## orthorhombic TiHf₂N (Immm, #71)
PET-MAD-S 1.6 (machine-learned potential) results
bulk modulus: 145 GPa

## tetragonal BiHfMg (I4/mmm, #139)
HSE06 hybrid DFT results
bulk modulus: 66 GPa

## orthorhombic Co₂Sc₂Si (Immm, #71)
MACE-MPA-0 (machine-learned potential) results
bulk modulus: 115 GPa

## Ti7VSi8 (Pmmm)
PET-OMat-S (machine-learned potential) results
bulk modulus: 134 GPa

## Ba2Ca2Cd2AsPBi2 (Cm)
SevenNet-0 (machine-learned potential) results
bulk modulus: 27 GPa

## hexagonal SnCu₂Sr (P6₃/mmc, #194)
r2SCAN meta-GGA results
bulk modulus: 56 GPa

## tetragonal Al₄CuRh₅ (P4/mmm, #123)
SevenNet-l3i5 (machine-learned potential) results
bulk modulus: 199 GPa

## Cd2MgHg3Zn2S8 (C2)
PET-OMAD-S (machine-learned potential) results
bulk modulus: 63 GPa

## orthorhombic ordered Sn₀.₆Si₀.₄ (Imma, #74)
GFN1-xTB (tight binding) results
bulk modulus: 66 GPa

## LaScCo2GeSi (Imm2)
MACE-MPA-0 (machine-learned potential) results
remark: doubtful: it relaxed to a cell whose proportions differ from the given one's by over 8%
bulk modulus: 74 GPa

## monoclinic Ni₂Pt₅Fe₃ (P2/m, #10)
EAM (force field) results
bulk modulus: 212 GPa

## monoclinic SnAg₂Ba₂ (C2/c, #15)
GGA-PBEsol results
bulk modulus: 40 GPa

## monoclinic Y₂C₃N₆ (C2/m, #12)
r2SCAN meta-GGA results
bulk modulus: 110 GPa

## monoclinic Pb₆Se₅Te (C2/m, #12)
PET-OMat-S (machine-learned potential) results
bulk modulus: 43 GPa

## monoclinic Al₆Ni₃Co₂Ru (P2/m, #10)
GGA-PBEsol results
bulk modulus: 185 GPa

## monoclinic In₅AlP₂As₃Sb (Pm, #6)
PET-OMAD-S (machine-learned potential) results
bulk modulus: 56 GPa

## thortveitite-type Mg₂P₂O₇
GGA-PBEsol results
bulk modulus: 125 GPa

## W2Co3Ni3 (R32)
MACE-MPA-0 (machine-learned potential) results
bulk modulus: 273 GPa

## monoclinic AlZn₂Ba₂ (C2/m, #12)
MACE-MPA-0 (machine-learned potential) results
bulk modulus: 20 GPa

## cubic Sn₆SiO₈ (F-43m, #216)
MACE-MPA-0 (machine-learned potential) results
bulk modulus: 25 GPa

## orthorhombic Ag₃CuCs₄O₄ (Fmm2, #42)
r2SCAN meta-GGA results
bulk modulus: 25 GPa

## monoclinic SnCuAg₂ (Pm, #6)
PET-MAD-S 1.6 (machine-learned potential) results
bulk modulus: 90 GPa

## monoclinic In₂AuAg₃Ba₃ (Cm, #8)
PET-MAD-S 1.6 (machine-learned potential) results
bulk modulus: 37 GPa

## tetragonal AlGe₂Sb (I-42d, #122)
GGA-PBEsol results
bulk modulus: 57 GPa